formula & symmetry & functional & CBM effective mass [m0] & experimental value \\
\hline
Ba$_{2}$Nd$_{2}$Cu$_{2}$Ti$_{2}$O$_{11}$ & P4/mmm & r²SCAN & 1.00 & - \\
PaNS & P4/nmm & r²SCAN & 0.90 & - \\
Rb$_{2}$LaAcSe$_{4}$ & P2/m & r²SCAN+rVV10 & 0.65 & - \\
NaAg2AcF8 & I422 & r²SCAN & 48.00 & - \\
C$_{21}$H$_{14}$BrFO$_{2}$S & P$\bar{1}$ & r²SCAN+rVV10 & 28.00 & - \\
cubic CsMgPO$_{4}$·6H$_{2}$O & - & r²SCAN & 0.52 & - \\
Al$_{7}$Se$_{10}$ & R32 & r²SCAN+rVV10 & 0.80 & - \\
Tl$_{2}$NiO$_{4}$ & Ima2 & r²SCAN+U & 0.14 & - \\
AgCuBr$_{6}$ & P$\bar{1}$ & r²SCAN+rVV10 & 1.40 & - \\
Pb$_{2}$HgO$_{2}$(SO$_{4}$) & P$\bar{1}$ & r²SCAN+rVV10 & 0.75 & - \\
C$_{8}$H$_{8}$N$_{6}$O$_{3}$ & P$\bar{1}$ & r²SCAN+rVV10 & 4.30 & - \\
C$_{14}$H$_{10}$Cl$_{2}$N$_{2}$O & P$\bar{1}$ & r²SCAN+rVV10 & 9.00 & - \\
RbCoInF$_{6}$ & C2/c & r²SCAN+U & 0.62 & - \\
CsCdGaBr4 & P21/m & r²SCAN+rVV10 & 1.00 & - \\
Ti$_{2}$SnTaO$_{8}$ & Cmmm & r²SCAN+U & 26.00 & - \\
RbScHBP$_{2}$O$_{9}$ & P$\bar{1}$ & r²SCAN & 33.00 & - \\
CsYSiO4 & P21/m & r²SCAN & 0.53 & - \\
Na$_{2}$Li$_{6}$PtO$_{6}$ & R$\bar{3}$ & r²SCAN & 3.20 & - \\
LaScIrO6 & P-31c & r²SCAN & 6.10 & - \\
Ba$_{2}$Sr$_{2}$La$_{2}$Cu$_{6}$O$_{13}$ & Fmm2 & r²SCAN & 1.00 & - \\
tetragonal BaPbO$_{3}$ & I4/mcm & r²SCAN & 0.36 & - \\
Mo2SeS3 & P-6m2 & r²SCAN+rVV10 & 0.68 & - \\
NaSr$_{2}$ReN$_{4}$ & P2$_{1}$/m & r²SCAN & 0.99 & - \\
Sr$_{3}$Ta$_{2}$O$_{8}$ & R$\bar{3}$m & r²SCAN & 0.45 & - \\
SrAl$_{4}$O$_{7}$ & Pmn2$_{1}$ & r²SCAN & 0.44 & - \\
C$_{5}$H$_{7}$N$_{2}$O$_{3}$PZn & P2$_{1}$/c & r²SCAN+rVV10 & 4.60 & - \\
Tl$_{2}$CdSnTe$_{4}$ & I$\bar{4}$2m & r²SCAN+rVV10 & 0.21 & - \\
NaCdCrCl$_{6}$ & P$\bar{3}$1c & r²SCAN+U+rVV10 & 17.00 & - \\
BaCa$_{2}$MoN$_{4}$ & Pbca & r²SCAN & 1.80 & - \\
LiBH$_{4}$ & Ama2 & r²SCAN & 0.72 & - \\
Nb2O5 & P21/m & r²SCAN+rVV10 & 1.20 & Nb2O5 (phase not stated): electron mass 3 m_e (density-of-states) \\
C$_{4}$H$_{5}$NO$_{3}$ & P2$_{1}$2$_{1}$2$_{1}$ & r²SCAN+rVV10 & 27.00 & - \\